[DFT-r2SCAN] InGaZnO₄ (space group R3m) doped with 1.4×10²¹ cm⁻³ W on 11.1% of the Ga sites, non-SOC calculation, crystal with distinct Ga and Zn layers, ordered array of charge-neutral dopants, local symmetry C_s, undoped lattice constants from r2SCAN (remark: not checked against measurements; another form is close in energy, and other methods may prefer it): mean energy of the second-lowest majority-spin W d level in the conduction band (above the valence band edge) = 3.75 eV, bottom of the second-lowest majority-spin W d level in the conduction band (above the valence band edge) = 3.62 eV, top of the second-lowest majority-spin W d level in the conduction band (above the valence band edge) = 3.84 eV, filling of the second-lowest majority-spin W d level in the conduction band = 0.0 %, share on W of the second-lowest majority-spin W d level in the conduction band = 61 %